Calculated properties

r2SCAN gives tetragonal Ba38O39 (barium oxide) [I4/m] an enthalpy of formation of -2.71 eV per atom.